Simulation summary

| compound | space group | theory | remark | formation energy [eV per atom] |
|---|---|---|---|---|
| RbMg4PAs2 | P4/mmm | HSE | - | -0.76 |
| Mn$_{6}$GaGe | P4/mmm | r²SCAN | not the ground state; doubtful: it relaxed to a cell whose proportions differ from the given one's by over 8% | -0.08 |
| Ca$_{2}$TiO$_{4}$ | P4$_{1}$22 | GGA-PBEsol | - | -3.17 |
| Ga$_{5}$InP$_{4}$Sb$_{2}$ | Pmm2 | r2SCAN+D3(BJ) | doubtful: it includes the strain energy of another functional's geometry | -0.35 |
| InAl$_{3}$N$_{3}$As | P3m1 | GGA-PBEsol | - | -0.60 |
| BiInSe$_{2}$Te | R$\bar{3}$m | mBEEF | doubtful: it includes the strain energy of another functional's geometry | -0.32 |
| Ba2GeS3 | C2/c | r²SCAN | - | -1.62 |
| Ti$_{4}$GaSn | P$\bar{6}$m2 | LDA | - | -0.43 |